Compound	System	Method	Remark	Result
Si(110), with one H on each top Si atom	etch step (*Si)(*SiH)2SiF + HF(g) + HF(g) → (*SiH)2SiF2 + *SiH + HF(g) (HF breaking the Si-Si back bond, with a second HF as the proton's relay), 1.25 nm² cell	transition-state theory on rev-vdW-DF2//r2SCAN+rVV10	r2SCAN+rVV10 missed its lab check on barriers	decadic logarithm of the barrier-crossing rate constant in s⁻¹ from the adsorbed state at 25 °C -16.3; decadic logarithm of the barrier-crossing rate constant in s⁻¹ from the adsorbed state at 250 °C -3.9; decadic logarithm of the barrier-crossing rate constant in s⁻¹ from the adsorbed state at 600 °C 2.8
Si0.5Ge0.5(100)-(2×1), with one F on each dimer atom	etch step (*Ge)2(*SiF)GeF → the surface without it + GeF2(g) (GeF2 leaving, with its neighbour's F), 1.22 nm² cell	transition-state theory on rev-vdW-DF2//r2SCAN+rVV10	r2SCAN+rVV10 missed its lab check on barriers; for the first to leave a perfect terrace; its electronic state is in doubt; one random arrangement of the alloy; the products lie above the transition state	log10 k for crossing the barrier at 25 °C (k in s⁻¹) -43.7; log10 k for crossing the barrier at 250 °C (k in s⁻¹) -18.6; log10 k for crossing the barrier at 600 °C (k in s⁻¹) -5.3
amorphous SiO2 with 1.4 free OH per nm²	etch step (*O)3SiF + HF(g) + H2O(g) → (*O)2SiF2 + *OH + H2O(g) (HF breaking the Si-O back bond, with H2O as the proton's relay), at the Si that starts bonded to F at 1.58, O at 1.62, O at 1.64 and O at 1.66 Å, whose 1.66 Å bond breaks, 1.45 nm² cell	transition-state theory on HSE06-D3(BJ)//r2SCAN+rVV10	r2SCAN+rVV10 missed its lab check on barriers; a lower adsorbed state, with the proton already passed, may exist; one patch of a glass that a learned potential made; one site of one small amorphous model; the surface is metastable, as it has a lower form	decadic logarithm of the barrier-crossing rate constant in s⁻¹ from the adsorbed state at 25 °C 4.6; decadic logarithm of the barrier-crossing rate constant in s⁻¹ from the adsorbed state at 250 °C 7.7; decadic logarithm of the barrier-crossing rate constant in s⁻¹ from the adsorbed state at 600 °C 9.4
Cl-covered Si(001)-2×1, strained by −1.5% in its plane	reaction C (second layer) + Si (top layer) → C (top layer) + Si (second layer) (direct exchange between the top two layers; the two bonded atoms swap places directly, with no adatom or vacancy to help), 2.29 nm² cell	transition-state theory on RPBE//r2SCAN+rVV10	not checked against measurements	log10 k (k in s⁻¹) at 400 °C -11.7; log10 k (k in s⁻¹) at 600 °C -5.9; log10 k (k in s⁻¹) at 800 °C -2.3; log10 k (k in s⁻¹) at 1000 °C 0.2
(0001) surface of β-Si3N4 covered with 6.0 F/nm² and 6.0 NH/nm²	ligand transfer F* + Si(CH3)4 → CH3* + SiF(CH3)3, which hands CH3 to a top Si atom (originally bonded to 3 N and 1 F), cell area 1.50 nm²	transition-state theory on HSE06-D3(BJ)//r2SCAN+rVV10	r2SCAN+rVV10 missed its lab check on barriers; a lower path may exist	common logarithm of the elementary-step rate constant in s⁻¹ at 150 °C, referenced to the adsorbed state -29.0; common logarithm of the elementary-step rate constant in s⁻¹ at 250 °C, referenced to the adsorbed state -21.1; common logarithm of the elementary-step rate constant in s⁻¹ at 350 °C, referenced to the adsorbed state -15.7